Computed values

NaAs [No. 19] was studied in r2SCAN (remark: without LO-TO splitting), where its highest zone-center phonon frequency equals 228 cm-1.